Q: What does r2SCAN+rVV10 give for Pb_1 on Cu(100) (remark: this method missed its lab check on barriers)?
A: The hopping diffusion barrier E_hop along the lowest-barrier direction is 0.367 eV.

Q: What does PBEsol give for a single W adatom on Ru(0001) with Sb in a quarter of its top layer (remark: not checked against measurements; the adatom is metastable, as it's lower once it enters or rearranges the surface; it may sink or react before it hops; the added element's arrangement is assumed)?
A: The hopping diffusion barrier E_hop along the lowest-barrier direction is 1.486 eV and the Ea (exchange mechanism, adatom with surface atom) is 1.258 eV.